Computed values

Q: What does PBE+D3 give for Sn3Ge3N8 (R3)?
A: The formation energy is 0.1 eV per atom.

Task: estimate the PBEsol result for a sheet of Mo3SSe3Te2 (+1% biaxial strain in its plane).
Answer: energy relative to the unstrained cell 2.380 meV/atom and mean in-plane stress, positive in tension 1.280 N/m

Task: estimate the LDA result for InGaSb2 (P3m1) (-3.6% [11-20] uniaxial strain, lateral dimensions fixed).
Answer: energy relative to the unstrained cell 11.24 meV/atom and uniaxial stress, positive in tension -3.411 GPa

Q: What does MACE-MPA-0 (machine-learned potential) give for Sn2CGe (Pm) (at 6 GPa)?
A: The volume is 18 Å³ per atom.

Task: estimate the MACE-MPA-0 (machine-learned potential) result for Ge2Si5 (Cm).
Answer: volume 21 Å³ per atom

Q: What does PBE give for MgZnO2 (P-4m2) (+1% isotropic strain within the (001) plane)?
A: The strain normal to the (001) plane is -1.555 %.

Task: estimate the PBEsol result for ScGaO3 (P63/mmc) (+1% isotropic strain within the (0001) plane).
Answer: volume 11 Å³ per atom

Q: What does PBE+D3(BJ) give for Ga2TeS (P-6m2)?
A: The lowest optical phonon at the zone centre (negative if imaginary) is 23.14 cm⁻¹.